Simulation summary

compound, space group, method, remark, result
(001) CdZn₃(SeH)Se₃Cl surface, P2₁/m, r²SCAN+rVV10, about 1.1 eV less on a face of like energy, ionization potential (semilocal DFT) 6.81 eV; E_vac − E_CBM (semilocal DFT) 4.81 eV
Li₂GaAlTe₂Se₂, Pc, HSE06+D3, -, formation energy -0.9 eV per atom